[HSE12s] (0001)-oriented MgIn2As2 surface (space group P63/mmc), 8.6 Å thin film: calculated VBM–CBM gap = 0.00 eV
[r2SCAN+SOC] CaAuMg2Ga (space group Fmm2): density of states within about 0.4 eV of the Fermi energy = 0.517 states/eV per atom
[GGA-PBEsol] Ca2AuCuP2 (space group P-6m2), Mn substituting for Au, 1 in 4: density of states within about 0.4 eV of the Fermi energy = 0.279 states/eV per atom, spin polarisation of the electronic states near the Fermi level = -30.70 %, total magnetic moment per cell = 3.37 μ_B, largest local magnetic moment (spin contribution) = 2.653 μ_B
[SOGGA] ordered PdPtSi0.75Ge0.25 (space group I4mm): volume per atom = 14.8 Å³ per atom
[SOGGA] Sn2ZnO3 (space group Pmmn), sheet, 1-layer (remark: doubtful: it includes the strain energy of another functional's geometry): E_form = -1.19 eV atom⁻¹
[N12] Ag3PSe4 (space group P-43m): calculated VBM–CBM gap = 0.00 eV
[PET-OMat-S (machine-learned potential)] Sc4Ir3Ag (space group R-3m) (remark: without LO-TO splitting): top zone-centre optical mode = 267 cm^-1
[GGA-PBEsol] ordered W0.5Mo2.5Ir2Pt (space group Pmm2), neutral Mo vacancy (site 3 of 5), calculated in a cell of 48 atoms: density of states within about 0.4 eV of the Fermi energy = 0.714 states/eV per atom
[DFT-LDA] ordered Hf1.5Zr1.5Co2Si3 (space group Amm2): density of states within about 0.4 eV of the Fermi energy = 0.754 states/eV per atom
[GGA-PBEsol] Ti2Ag (space group I4/mmm), Fe substituting for Ag, 1 in 9: substitutional energy = 0.55 eV
[HSE] (10-10)-oriented Na6OTe2 surface (space group P-3m1), 11.8 Å thin film: mean NN distance = 2.481 Å, separation of the film's two opposite outermost atomic planes = 9.782 Å, shortest interatomic distance = 2.216 Å
[DFT-LDA] (10-10)-oriented B8 AlP surface, 18.6 Å thin film (remark: doubtful: it includes the strain energy of another functional's geometry): surface energy γ = 1.35 J/m^2
[r²SCAN] AuCu2Sn4, (0001) film, ~9 Å thick, indexed on the ordered crystal's axes, outermost Sn replaced by Bi: density of states within about 0.2 eV of the Fermi energy = 0.453 states/eV per atom
[r²SCAN] UIrSn (space group P-62m), (10-10) surface, 6.3 Å film (remark: doubtful: it includes the strain energy of another functional's geometry): surface energy γ = 1.39 J/m^2
[GGA-PBEsol] ordered In0.2Ga0.6Al0.2P (space group Imm2): softest optical mode frequency at q = 0 (negative if unstable) = 62.37 cm^-1
[r2SCAN-L] ordered HfPtSe2.5Te1.5 (space group Pm), Sb replacing Se (site 3 of 5), site fraction 1/10: density of states within about 0.4 eV of the Fermi energy = 0.254 states/eV per atom
[HSE06+D3] YSI (space group Pmmn), sheet, 2-layer: calculated direct gap E_g,dir = 3.736 eV, hole effective mass (harmonic mean over directions) = 0.435 mₑ
[r2SCAN+rVV10] (110)-oriented IrNi3B2 surface (space group C2/m), 10.1 Å thin film: vacuum work function = 5.16 eV
[HSE] Cd3Zn3S4Se2 (space group P-4m2), neutral Zn vacancy (next to 4 S), 24-atom cell, chemical potentials of the pure elements (remark: doubtful: it includes the strain energy of another functional's geometry): energy of formation = 5.09 eV
[GGA-PBEsol] RuNi4Al5 (space group C2/m), (100) surface, 11.8 Å film: calculated VBM–CBM gap = 0.00 eV
[rVV10] TaW3S5Te3 (space group Pm), neutral Te vacancy (site 1 of 3), 24-atom cell: density of states within about 0.4 eV of the Fermi energy = 0.427 states/eV per atom
[r²SCAN] (010)-oriented Ti2W surface (space group P21/m), 6.7 Å thin film: surface energy γ = 2.31 J/m^2
[GGA-PBEsol] Zr6GaBi2 (space group P-62m): elastic tensor component C33 = 148.6 GPa, elastic tensor component C44 = 65.09 GPa, highest Gamma-point phonon wavenumber of the calculated cell = 270.3 cm^-1, Poisson's ratio (Voigt–Reuss–Hill average) = 0.290, longitudinal wave speed c_L in a polycrystal = 4.634 km/s, transverse sound velocity v_t of the polycrystalline aggregate = 2.521 km/s
[r2SCAN-L] (110)-oriented CsCl-type CaPd surface (space group Pm-3m), 14.7 Å thin film (remark: doubtful: it includes the strain energy of another functional's geometry): surface energy γ = 0.75 J/m^2
[HSE] (001)-oriented Ba4Sr2Ca3 surface (space group C2/m), 9.9 Å thin film: calculated VBM–CBM gap = 0.00 eV
[r2SCAN+SOC] (10-10)-oriented Rh2In2Sn surface (space group P-3m1), 3.8 Å thin film (remark: doubtful: it includes the strain energy of another functional's geometry): surface energy γ = 1.40 J/m^2
[HSE] ordered KNaSe0.5Te0.5 (space group P4mm), As replacing Te, site fraction 1/8 (remark: doubtful): calculated maximum bandgap in the neighbourhood of the Fermi energy = 1.096 eV
[r²SCAN] Ti2Ru3Ga (space group P-3m1), Ge replacing Ga, site fraction 1/6: density of states within about 0.4 eV of the Fermi energy = 0.489 states/eV per atom
[vdW-DF2] (100)-oriented Nb2Pd surface (space group Fmmm), 3.6 Å thin film: density of states within about 0.2 eV of the Fermi energy = 1.314 states/eV per atom
[optB88-vdW] Co3Cu2 (space group Cm): density of states within about 0.4 eV of the Fermi energy = 1.078 states/eV per atom, spin polarisation of the electronic states near the Fermi level = -64.09 %, largest local magnetic moment (spin contribution) = 1.566 μ_B
[DFT-LDA] ScCoCuSn (space group F-43m), neutral Co on the Cu site, calculated in a cell of 32 atoms: total magnetic moment per cell = 0.003 μ_B, largest local magnetic moment (spin contribution) = 0.001 μ_B
[GGA-PBEsol] Rh2PtCuAl8 (space group C222), Co substituting for Cu, 1 in 4: substitutional energy = -0.52 eV